First-principles data

When an isolated pair of neutral As and Xe atoms (lowest electronic state found, classical scattering by the repulsive part of the potential, by centre-of-mass energy) is calculated with scalar-relativistic r2SCAN (remark: not checked against measurements), the momentum-transfer cross section (at 100 eV) is 5.24 Å², the momentum-transfer cross section (at 300 eV) is 3.19 Å², the momentum-transfer cross section (at 1000 eV) is 1.75 Å² and the momentum-transfer cross section (at 3000 eV) is 0.911 Å².

When a pair of neutral C and Co atoms in vacuum (lowest electronic state found, classical scattering by the repulsive part of the potential, by centre-of-mass energy) is calculated with scalar-relativistic r2SCAN (remark: not checked against measurements), the momentum-transfer cross section (at 100 eV) is 1.74 Å², the momentum-transfer cross section (at 300 eV) is 1.05 Å², the momentum-transfer cross section (at 1000 eV) is 0.497 Å² and the momentum-transfer cross section (at 3000 eV) is 0.204 Å².

When a pair of neutral In and I atoms in vacuum (lowest electronic state found, classical scattering by the repulsive part of the potential, by centre-of-mass energy) is calculated with scalar-relativistic ωB97M-V (remark: not checked against measurements), the momentum-transfer cross section (at 100 eV) is 5.67 Å², the momentum-transfer cross section (at 300 eV) is 3.67 Å², the momentum-transfer cross section (at 1000 eV) is 2.10 Å² and the momentum-transfer cross section (at 3000 eV) is 1.12 Å².

We ran scalar-relativistic MP2 on a pair of neutral Cu and Ba atoms in vacuum (lowest electronic state found, classical scattering by the repulsive part of the potential, by centre-of-mass energy) (remark: not checked against measurements; less sure, as one determinant describes the pair poorly) and found that its momentum-transfer cross section (at 100 eV) is 4.39 Å², its momentum-transfer cross section (at 300 eV) is 2.81 Å², its momentum-transfer cross section (at 1000 eV) is 1.60 Å² and its momentum-transfer cross section (at 3000 eV) is 0.847 Å².

When a pair of neutral Ge and Pt atoms in vacuum (lowest electronic state found, classical scattering by the repulsive part of the potential, by centre-of-mass energy) is calculated with scalar-relativistic LDA (remark: not checked against measurements), the momentum-transfer cross section (at 100 eV) is 4.58 Å², the momentum-transfer cross section (at 300 eV) is 3.04 Å², the momentum-transfer cross section (at 1000 eV) is 1.73 Å² and the momentum-transfer cross section (at 3000 eV) is 0.967 Å².

We ran scalar-relativistic r2SCAN on a pair of neutral Sr and Te atoms in vacuum (lowest electronic state found, classical scattering by the repulsive part of the potential, by centre-of-mass energy) (remark: not checked against measurements) and found that its momentum-transfer cross section (at 100 eV) is 5.72 Å², its momentum-transfer cross section (at 300 eV) is 3.46 Å², its momentum-transfer cross section (at 1000 eV) is 1.87 Å² and its momentum-transfer cross section (at 3000 eV) is 0.988 Å².

We ran scalar-relativistic Hartree-Fock on an isolated pair of neutral As and Hg atoms (lowest electronic state found, classical scattering by the repulsive part of the potential, by centre-of-mass energy) (remark: not checked against measurements) and found that its momentum-transfer cross section (at 100 eV) is 4.94 Å², its momentum-transfer cross section (at 300 eV) is 3.22 Å², its momentum-transfer cross section (at 1000 eV) is 1.83 Å² and its momentum-transfer cross section (at 3000 eV) is 1.01 Å².

We ran scalar-relativistic CCSD(T) on a pair of neutral V and Co atoms in vacuum (lowest electronic state found, classical scattering by the repulsive part of the potential, by centre-of-mass energy) (remark: not checked against measurements; a point of its curve is missing; less sure, as one determinant describes the pair poorly) and found that its momentum-transfer cross section (at 100 eV) is 2.88 Å², its momentum-transfer cross section (at 300 eV) is 1.81 Å², its momentum-transfer cross section (at 1000 eV) is 0.999 Å² and its momentum-transfer cross section (at 3000 eV) is 0.520 Å².

We ran scalar-relativistic Hartree-Fock on a pair of neutral Kr and Ag atoms in vacuum (lowest electronic state found, classical scattering by the repulsive part of the potential, by centre-of-mass energy) (remark: not checked against measurements) and found that its momentum-transfer cross section (at 100 eV) is 4.80 Å², its momentum-transfer cross section (at 300 eV) is 3.06 Å², its momentum-transfer cross section (at 1000 eV) is 1.72 Å² and its momentum-transfer cross section (at 3000 eV) is 0.895 Å².

We ran scalar-relativistic PBE0 on an isolated pair of neutral Si and Pd atoms (lowest electronic state found, classical scattering by the repulsive part of the potential, by centre-of-mass energy) (remark: not checked against measurements) and found that its momentum-transfer cross section (at 100 eV) is 3.60 Å², its momentum-transfer cross section (at 300 eV) is 2.27 Å², its momentum-transfer cross section (at 1000 eV) is 1.15 Å² and its momentum-transfer cross section (at 3000 eV) is 0.552 Å².

We ran scalar-relativistic r2SCAN on an isolated pair of neutral Br and Cd atoms (lowest electronic state found, classical scattering by the repulsive part of the potential, by centre-of-mass energy) (remark: not checked against measurements) and found that its momentum-transfer cross section (at 100 eV) is 4.72 Å², its momentum-transfer cross section (at 300 eV) is 3.03 Å², its momentum-transfer cross section (at 1000 eV) is 1.71 Å² and its momentum-transfer cross section (at 3000 eV) is 0.888 Å².

When a pair of neutral O and Cu atoms in vacuum (lowest electronic state found, classical scattering by the repulsive part of the potential, by centre-of-mass energy) is calculated with scalar-relativistic r2SCAN (remark: not checked against measurements), the momentum-transfer cross section (at 100 eV) is 2.13 Å², the momentum-transfer cross section (at 300 eV) is 1.22 Å², the momentum-transfer cross section (at 1000 eV) is 0.604 Å² and the momentum-transfer cross section (at 3000 eV) is 0.271 Å².

We ran scalar-relativistic CCSD(T) on a pair of neutral Zr and Cd atoms in vacuum (lowest electronic state found, classical scattering by the repulsive part of the potential, by centre-of-mass energy) (remark: not checked against measurements) and found that its momentum-transfer cross section (at 100 eV) is 5.07 Å², its momentum-transfer cross section (at 300 eV) is 3.18 Å², its momentum-transfer cross section (at 1000 eV) is 1.82 Å² and its momentum-transfer cross section (at 3000 eV) is 0.970 Å².

We ran scalar-relativistic CCSD(T) on a pair of neutral B and In atoms in vacuum (lowest electronic state found, classical scattering by the repulsive part of the potential, by centre-of-mass energy) (remark: not checked against measurements) and found that its momentum-transfer cross section (at 100 eV) is 2.57 Å², its momentum-transfer cross section (at 300 eV) is 1.45 Å², its momentum-transfer cross section (at 1000 eV) is 0.672 Å² and its momentum-transfer cross section (at 3000 eV) is 0.285 Å².

We ran scalar-relativistic ωB97M-V on a pair of neutral Cr and Mn atoms in vacuum (lowest electronic state found, classical scattering by the repulsive part of the potential, by centre-of-mass energy) (remark: not checked against measurements) and found that its momentum-transfer cross section (at 100 eV) is 2.77 Å², its momentum-transfer cross section (at 300 eV) is 1.76 Å², its momentum-transfer cross section (at 1000 eV) is 0.988 Å² and its momentum-transfer cross section (at 3000 eV) is 0.510 Å².

When an isolated pair of neutral N and Ti atoms (lowest electronic state found, classical scattering by the repulsive part of the potential, by centre-of-mass energy) is calculated with scalar-relativistic MP2 (remark: not checked against measurements), the momentum-transfer cross section (at 100 eV) is 1.93 Å², the momentum-transfer cross section (at 300 eV) is 1.15 Å², the momentum-transfer cross section (at 1000 eV) is 0.526 Å² and the momentum-transfer cross section (at 3000 eV) is 0.211 Å².